First-principles data

When Sr2PtHfO6 (space group P21/c, no. 14) is calculated with r²SCAN, the mean atoms-in-molecules (AIM) charge on Sr is 1.63 e, the mean atoms-in-molecules (AIM) charge on Pt is 1.66 e, the mean atoms-in-molecules (AIM) charge on Hf is 2.65 e and the mean atoms-in-molecules (AIM) charge on O is -1.26 e.

When Zr4SnSbN2 (space group P-6m2) is calculated with r²SCAN, the mean atoms-in-molecules (AIM) charge on Zr is 1.55 e, the mean atoms-in-molecules (AIM) charge on Sn is -1.07 e, the mean atoms-in-molecules (AIM) charge on Sb is -1.17 e and the mean atoms-in-molecules (AIM) charge on N is -1.98 e.

When La3Tl5 (space group Cmcm, no. 63) is calculated with r²SCAN, the mean atoms-in-molecules (AIM) charge on La is 1.39 e and the mean atoms-in-molecules (AIM) charge on Tl is -0.83 e.

We ran r²SCAN on Y4CuSn8 (space group Pmm2, no. 25) and found that its mean atoms-in-molecules (AIM) charge on Y is 1.58 e, its mean atoms-in-molecules (AIM) charge on Cu is -0.51 e and its mean atoms-in-molecules (AIM) charge on Sn is -0.73 e.

We ran r²SCAN on TaRhGa2 (space group P4/mmm, no. 123) and found that its mean atoms-in-molecules (AIM) charge on Ta is 0.56 e, its mean atoms-in-molecules (AIM) charge on Rh is -0.76 e and its mean atoms-in-molecules (AIM) charge on Ga is 0.10 e.

When YAlF6 (space group Fm-3m, no. 225) is calculated with r²SCAN, the mean atoms-in-molecules (AIM) charge on Y is 2.45 e, the mean atoms-in-molecules (AIM) charge on Al is 2.65 e and the mean atoms-in-molecules (AIM) charge on F is -0.85 e.

We ran r²SCAN on calcium tellurite (space group Pnma, no. 62) and found that its mean atoms-in-molecules (AIM) charge on Ca is 1.63 e, its mean atoms-in-molecules (AIM) charge on Te is 2.29 e and its mean atoms-in-molecules (AIM) charge on O is -1.31 e.

We ran r²SCAN on Nb4Mo2Ge3C3 (space group C2/c, no. 15) and found that its mean atoms-in-molecules (AIM) charge on Nb is 1.42 e, its mean atoms-in-molecules (AIM) charge on Mo is 0.91 e, its mean atoms-in-molecules (AIM) charge on Ge is -0.77 e and its mean atoms-in-molecules (AIM) charge on C is -1.72 e.

When Fr2HfS3 (space group Cmcm, no. 63) is calculated with r²SCAN+rVV10, the mean atoms-in-molecules (AIM) charge on Fr is 0.82 e, the mean atoms-in-molecules (AIM) charge on Hf is 2.16 e and the mean atoms-in-molecules (AIM) charge on S is -1.27 e.

When KCaMnBr5 (space group C2/c) is calculated with r²SCAN+U+rVV10, the mean atoms-in-molecules (AIM) charge on K is 0.87 e, the mean atoms-in-molecules (AIM) charge on Ca is 1.57 e, the mean atoms-in-molecules (AIM) charge on Mn is 1.32 e and the mean atoms-in-molecules (AIM) charge on Br is -0.75 e.

When Ba6IrPtAg2 (space group R3, no. 146) is calculated with r²SCAN, the mean atoms-in-molecules (AIM) charge on Ba is 1.07 e, the mean atoms-in-molecules (AIM) charge on Ir is -1.97 e, the mean atoms-in-molecules (AIM) charge on Pt is -1.71 e and the mean atoms-in-molecules (AIM) charge on Ag is -1.36 e.

We ran r²SCAN+rVV10 on Na2HgIn2Br6 (space group C2/m, no. 12) and found that its mean atoms-in-molecules (AIM) charge on Na is 0.88 e, its mean atoms-in-molecules (AIM) charge on Hg is 0.00 e, its mean atoms-in-molecules (AIM) charge on In is 1.05 e and its mean atoms-in-molecules (AIM) charge on Br is -0.64 e.

When Fe6CoAl (space group Cmmm, no. 65) is calculated with r²SCAN, the mean atoms-in-molecules (AIM) charge on Fe is -0.16 e, the mean atoms-in-molecules (AIM) charge on Co is -0.28 e and the mean atoms-in-molecules (AIM) charge on Al is 1.26 e.

We ran r²SCAN on ZrPd2Si2 (space group Cmc21, no. 36) and found that its mean atoms-in-molecules (AIM) charge on Zr is 1.64 e, its mean atoms-in-molecules (AIM) charge on Pd is -0.87 e and its mean atoms-in-molecules (AIM) charge on Si is 0.05 e.

We ran r²SCAN on ScPTe (space group Pnma, no. 62) and found that its mean atoms-in-molecules (AIM) charge on Sc is 1.64 e, its mean atoms-in-molecules (AIM) charge on P is -0.66 e and its mean atoms-in-molecules (AIM) charge on Te is -0.99 e.

When NaMgFeF6 (space group P321, no. 150) is calculated with r²SCAN+U, the mean atoms-in-molecules (AIM) charge on Na is 0.91 e, the mean atoms-in-molecules (AIM) charge on Mg is 1.80 e, the mean atoms-in-molecules (AIM) charge on Fe is 2.14 e and the mean atoms-in-molecules (AIM) charge on F is -0.81 e.

When Ba2Pd4AuSn3 (space group P-4m2) is calculated with r²SCAN, the mean atoms-in-molecules (AIM) charge on Ba is 1.31 e, the mean atoms-in-molecules (AIM) charge on Pd is -0.69 e, the mean atoms-in-molecules (AIM) charge on Au is -0.55 e and the mean atoms-in-molecules (AIM) charge on Sn is 0.23 e.

When Ag3PS3 (space group C2/c, no. 15) is calculated with r²SCAN, the mean atoms-in-molecules (AIM) charge on Ag is 0.41 e, the mean atoms-in-molecules (AIM) charge on P is 0.92 e and the mean atoms-in-molecules (AIM) charge on S is -0.71 e.

We ran r²SCAN on strontium digermanide (space group Pnma, no. 62) and found that its mean atoms-in-molecules (AIM) charge on Sr is 1.43 e and its mean atoms-in-molecules (AIM) charge on Ge is -0.72 e.

When Mo2Ir5Pd (space group Amm2, no. 38) is calculated with r²SCAN, the mean atoms-in-molecules (AIM) charge on Mo is 1.18 e, the mean atoms-in-molecules (AIM) charge on Ir is -0.43 e and the mean atoms-in-molecules (AIM) charge on Pd is -0.21 e.

We ran r²SCAN on Y2RhPtIn4 (space group Amm2, no. 38) and found that its mean atoms-in-molecules (AIM) charge on Y is 1.69 e, its mean atoms-in-molecules (AIM) charge on Rh is -1.39 e, its mean atoms-in-molecules (AIM) charge on Pt is -1.73 e and its mean atoms-in-molecules (AIM) charge on In is -0.07 e.

We ran r²SCAN+rVV10 on BaLa2Ge2S8 (space group Cc, no. 9) and found that its mean atoms-in-molecules (AIM) charge on Ba is 1.54 e, its mean atoms-in-molecules (AIM) charge on La is 1.98 e, its mean atoms-in-molecules (AIM) charge on Ge is 1.40 e and its mean atoms-in-molecules (AIM) charge on S is -1.04 e.

We ran r²SCAN on SrSiN2 (space group P21/c, no. 14) and found that its mean atoms-in-molecules (AIM) charge on Sr is 1.54 e, its mean atoms-in-molecules (AIM) charge on Si is 3.15 e and its mean atoms-in-molecules (AIM) charge on N is -2.34 e.

When indium(I) selenide (space group P-3m1, no. 164) is calculated with r²SCAN+rVV10, the mean atoms-in-molecules (AIM) charge on In is 0.47 e and the mean atoms-in-molecules (AIM) charge on Se is -0.94 e.

We ran r²SCAN+U on calcium manganite (space group I4/mmm, no. 139) and found that its mean atoms-in-molecules (AIM) charge on Ca is 1.62 e, its mean atoms-in-molecules (AIM) charge on Mn is 2.03 e and its mean atoms-in-molecules (AIM) charge on O is -1.21 e.

When Mg2NiPt (space group Fm-3m) is calculated with r²SCAN, the mean atoms-in-molecules (AIM) charge on Mg is 1.60 e, the mean atoms-in-molecules (AIM) charge on Ni is -0.78 e and the mean atoms-in-molecules (AIM) charge on Pt is -2.42 e.

We ran r²SCAN on Mg5I2O12 (space group P1, no. 1) and found that its mean atoms-in-molecules (AIM) charge on Mg is 1.77 e, its mean atoms-in-molecules (AIM) charge on I is 3.70 e and its mean atoms-in-molecules (AIM) charge on O is -1.35 e.

When Ba3Sc2(PO4)4 (space group P21/c, no. 14) is calculated with r²SCAN, the mean atoms-in-molecules (AIM) charge on Ba is 1.69 e, the mean atoms-in-molecules (AIM) charge on Sc is 2.21 e, the mean atoms-in-molecules (AIM) charge on P is 3.87 e and the mean atoms-in-molecules (AIM) charge on O is -1.56 e.

When Sc(BH4)3 (space group Fm-3c, no. 226) is calculated with r²SCAN, the mean atoms-in-molecules (AIM) charge on Sc is 2.00 e, the mean atoms-in-molecules (AIM) charge on B is 1.81 e and the mean atoms-in-molecules (AIM) charge on H is -0.62 e.

We ran r²SCAN on Na2Sc2Sb2O (space group I4/mmm, no. 139) and found that its mean atoms-in-molecules (AIM) charge on Na is 0.83 e, its mean atoms-in-molecules (AIM) charge on Sc is 1.68 e, its mean atoms-in-molecules (AIM) charge on Sb is -1.77 e and its mean atoms-in-molecules (AIM) charge on O is -1.48 e.

When La3Zn3SbSi2O14 (space group P321, no. 150) is calculated with r²SCAN, the mean atoms-in-molecules (AIM) charge on La is 2.24 e, the mean atoms-in-molecules (AIM) charge on Zn is 1.35 e, the mean atoms-in-molecules (AIM) charge on Sb is 3.06 e, the mean atoms-in-molecules (AIM) charge on Si is 3.29 e and the mean atoms-in-molecules (AIM) charge on O is -1.46 e.

When CuIn8 (space group I4/mmm, no. 139) is calculated with r²SCAN, the mean atoms-in-molecules (AIM) charge on Cu is -0.18 e and the mean atoms-in-molecules (AIM) charge on In is 0.02 e.